La2F3Br3 [P-6]
functional: PET-MAD-S 1.6 (machine-learned potential)
enthalpy of formation: -3.41 eV/atom

ordered Zr0.125Ti0.875Si [Pmmm]
functional: DFT-PBEsol
longest Si bond length in the first coordination shell: 2.849 Å

ordered HgSe0.5Te0.5 [P3m1]
functional: PBE+D3(BJ)
remark: doubtful
polycrystalline shear modulus in the Voigt-Reuss-Hill approximation: 10.52 GPa
Hill-averaged Young's modulus: 29.56 GPa
elastic constant C33: 79.75 GPa
elastic constant C44: 10.71 GPa
transverse elastic wave velocity in the polycrystal: 1.166 km/s
elastic-constant Debye temperature TD: 123.1 K

LuOBiS2 [P4/nmm]
functional: MACE-MPA-0+D3(BJ) (machine-learned potential)
enthalpy of formation: -1.88 eV/atom

rubidium nickel chloride [P6_3/mmc], -1.5% biaxial strain in the (0001) plane
functional: DFT (r2SCAN)
maximum local spin moment: 1.595 Bohr magnetons
strain energy per atom: 1.776 meV/atom
mean biaxial stress (tension positive): -0.797 GPa
lab value: unstrained RbNiCl3 (P63/mmc): ordered moment = 1.6 μB (for Ni, extrapolated to 0 K)

ordered Hf0.25Zr0.75O2 [C222], -1.5% biaxial strain in the (100) plane
functional: DFT-PBE
cell volume per atom: 14.4 Å³ per atom

ordered AlP0.5Sb0.5 [P3m1]
functional: PBE+D3(BJ)
cell volume per atom: 24.3 Å³ per atom

Sc2AlN3 [Immm], +1.5% biaxial strain in the (001) plane
functional: DFT (r2SCAN)
remark: doubtful
electron effective mass: 0.35 m₀

Zr4C3N [R-3m], -0.75% biaxial strain in the (0001) plane
functional: vdW-DF2
cell volume per atom: 13.5 Å³ per atom

ordered In0.5Ga0.5P0.5As0.5 [P-4m2], +0.75% biaxial strain in the (001) plane
functional: LAK
hole eff. mass (directional harmonic avg.): 0.157 m₀
strain energy per atom: 1.034 meV/atom
mean biaxial stress (tension positive): 0.879 GPa

CrMoN2 [P6_3/mmc]
functional: DFT-PBEsol
cell volume per atom: 8.8 Å³ per atom

Hg4SeTe3 [I-42m]
functional: Stillinger-Weber (force field)
cell volume per atom: 32.2 Å³ per atom

Cs2PbSnI6 [Pmc2_1], -0.75% biaxial strain in the (001) plane
functional: DFT (LDA)
cell volume per atom: 40.5 Å³ per atom

InN [F-43m], +2% biaxial strain in the (111) plane
functional: HSE03
remark: doubtful: the step to a band edge, which was taken from another method's bands, may not hold here
calculated band gap: 0.00 eV
lab value: unstrained InN (zincblende, F-43m): band gap = 0.61 eV (direct)

ordered Mg0.5Hg0.5Se [R3m], -1.6% biaxial strain in the (0001) plane
functional: vdW-DF-C09
cell volume per atom: 27.5 Å³ per atom

Zn2SnGeO6 [R3], -2.4% biaxial strain in the (0001) plane
functional: DFT (LDA)
calculated band gap: 2.30 eV